Simulation summary

HfTaNb4N6 (P3m1, no. 156) was studied in PET-OMat-S (machine-learned potential), where its shear modulus (Hill average) equals 93.36 GPa, its Young's modulus (Hill average) equals 250.5 GPa, its elastic constant C11 equals 369.8 GPa, its elastic constant C12 equals 193.3 GPa, its elastic constant C13 equals 224.6 GPa and its elastic constant C33 equals 350.0 GPa.
Within optB88-vdW, Ag3Cu3Bi2 (Pmm2) is found to have a density of states within about 0.2 eV of the Fermi level of 0.398 states/eV per atom.
A sheet of WMoO6 (-3% biaxial strain in its plane) was studied in LAK (remark: doubtful), where its ionization potential equals 8.07 eV.
In4GaAlAs5P (Cm, no. 8) was studied in PET-OMat-S (machine-learned potential), where its formation energy equals -0.28 eV per atom.
Co9Zn2In (I4mm, no. 107) was studied in DFT (PBE), where its net magnetic moment equals 1.09 μB per atom.
Within PET-OMat-S (machine-learned potential), ordered In0.8Ga0.2P0.2As0.8 (I4mm, no. 107) (-1.5% axial strain in the [100] direction) is found to have a volume of 22.8 Å³ per atom.
Within DFT (r2SCAN), CsHg4As3 (P4/mmm, no. 123) is found to have a formation energy of -0.03 eV per atom.
CaMg4Sc (R3m, no. 160) was studied in PBE+U, where its density of states within about 0.4 eV of the Fermi level equals 0.957 states/eV per atom.
Within GFN1-xTB (tight binding), AlB5N6 (R32) is found to have a hole mass (harmonic mean over directions) of 1.432 m_e.
Within hybrid DFT (HSE06), a sheet of InSe (-2% biaxial strain in its plane) is found to have an ionization potential of 6.56 eV.
CoNiSi4 (R-3m, no. 166) was studied in SCAN, where its density of states within about 0.2 eV of the Fermi level equals 0.168 states/eV per atom.
Ga2AlP2Sb (P3m1, no. 156) was studied in PET-OMat-S (machine-learned potential), where its formation energy equals -0.31 eV per atom.
Within DFT (PBEsol), LuAlN2 (P4/mmm) is found to have an elastic constant C33 of 419.1 GPa and an elastic constant C44 of 172.4 GPa.
33R-silicon carbide (R3m, no. 160) (+0.8% axial strain in the [0001] direction) was studied in hybrid DFT (HSE06), where its computed smallest direct gap equals 4.123 eV. Measurements on unstrained SiC (3C, F-43m) find a smallest direct gap of 6.0 eV (298 K).
vanadium dioxide (I4/m, no. 87) (under 10 GPa pressure) was studied in DFT (PBE), where its change in volume equals -8.327 %.
ordered Hf0.5Zr0.25Ti0.25O2 (Cmm2, no. 35) was studied in hybrid DFT (HSE06), where its computed band gap equals 4.11 eV.
Within CHGNet 0.3.0 (machine-learned potential), SrAl2Si2 (P-3m1, no. 164) (remark: without LO-TO splitting) is found to have a highest zone-center phonon frequency of 209 cm⁻¹.
Within LDA (VWN), hcp Cu (P63/mmc) (-1.6% biaxial strain in the (0001) plane) is found to have a density of states within about 0.2 eV of the Fermi level of 0.322 states/eV per atom and a mean Fermi velocity of 10.11 10⁵ m/s.
Within DFT (LDA), TiMo (Cmmm, no. 65) is found to have a density of 7.955 g/cm³, a mean distance to the nearest neighbour of 2.608 Å, a lattice constant a of 3.100 Å, a lattice constant b of 4.618 Å, a lattice constant c of 4.194 Å and a mean distance from the Mo site to its 8 nearest neighbours of 2.694 Å.
ordered Sn0.5Ge2.5Pb2 (I-4, no. 82) was studied in DFT (PBEsol), where its formation energy equals 0.24 eV per atom.
Within PW91, CrAlB3 (Cm) (remark: doubtful) is found to have a density of states within about 0.2 eV of the Fermi level of 0.165 states/eV per atom.
Sc2YAlO6 (R3, no. 146) was studied in MACE-MPA-0+D3(BJ) (machine-learned potential), where its shear modulus (Hill average) equals 79.86 GPa, its Young's modulus (Hill average) equals 208.1 GPa, its elastic constant C11 equals 309.0 GPa, its elastic constant C12 equals 145.9 GPa, its elastic constant C13 equals 108.6 GPa and its elastic constant C33 equals 254.2 GPa.
Within DFT (PBE), SmY2O4Cl (P4/mmm, no. 123) is found to have a volume of 17.6 Å³ per atom.
Within MACE-MPA-0 (machine-learned potential), GaBiO4 (P3121) is found to have a shear modulus (Hill average) of 4.90 GPa, a Young's modulus (Hill average) of 13.77 GPa, an elastic constant C11 of 37.90 GPa, an elastic constant C12 of 22.14 GPa, an elastic constant C13 of 11.24 GPa and an elastic constant C33 of 51.80 GPa.